When MnSbSe2I in C2/m is calculated with GGA-PBE, the mass density is 5.52 g/cc, the formation energy ΔEcp relative to the most competing phases is 36 meV/atom and the cohesive energy is 2.98 eV per atom.
When monoclinic Nb6C5 in C2/m is calculated with GGA-PBE, the mass density is 7.61 g/cc, the formation energy ΔEcp relative to the most competing phases is -76 meV/atom, the cohesive energy is 8.01 eV per atom and the N(EF) is 0.38 per eV per atom.
When gadolinium cuprate (Gd2CuO4) in I4/mmm is calculated with r²SCAN, the mass density is 8.22 g/cc and the cohesive energy is 6.20 eV per atom.
When Ga2HfO4 in P2/m is calculated with r²SCAN, the mass density is 6.35 g/cc and the cohesive energy is 5.93 eV per atom.
We ran r²SCAN on K2NaAlH5 in C2/m and found that its mass density is 1.66 g/cc, its formation energy ΔEcp relative to the most competing phases is 27 meV/atom and its cohesive energy is 2.30 eV per atom.
We ran GGA-PBE on CaLa3Sb2Te3 in P6_3/mcm and found that its mass density is 6.54 g/cc, its formation energy ΔEcp relative to the most competing phases is 94 meV/atom, its cohesive energy is 4.39 eV per atom and its N(EF) is 0.42 per eV per atom.
We ran r²SCAN on Na3Pb5 in I-42d (nonmagnetic calculation) and found that its mass density is 7.94 g/cc, its cohesive energy is 2.35 eV per atom and its N(EF) is 0.408 per eV per atom.
We ran r²SCAN on CsNaAu2 in I-42d and found that its mass density is 6.59 g/cc and its cohesive energy is 2.30 eV per atom.
When Cu7Mn2O8 in P-1 is calculated with r²SCAN, the mass density is 5.24 g/cc and the cohesive energy is 4.32 eV per atom.
We ran GGA-PBE on ScZrRuAl in F-43m and found that its mass density is 6.03 g/cc, its cohesive energy is 5.61 eV per atom and its N(EF) is 0.36 per eV per atom.
We ran r²SCAN+U on rock-salt manganese(II) oxide in Fm-3m and found that its mass density is 5.36 g/cc and its formation energy ΔEcp relative to the most competing phases is 6 meV/atom. In the lab, MnO (Fm-3m) shows a density of 5.4 g/cm³ (298 K).
We ran r²SCAN on KNa2Ag3As2 in R-3m and found that its mass density is 4.79 g/cc, its formation energy ΔEcp relative to the most competing phases is -14 meV/atom and its cohesive energy is 2.58 eV per atom.